Calculated properties

trigonal Zr<sub>2</sub>N(01-13) surface [No. 164] was studied in r2SCAN meta-GGA, where its surface energy per unit area equals 2.0 J m⁻². orthorhombic Pb<sub>7</sub>In<sub>16</sub>ZrO<sub>40</sub>(1 1 0) surface [No. 42] was studied in r2SCAN meta-GGA, where its surface energy per unit area equals 1.2 J m⁻².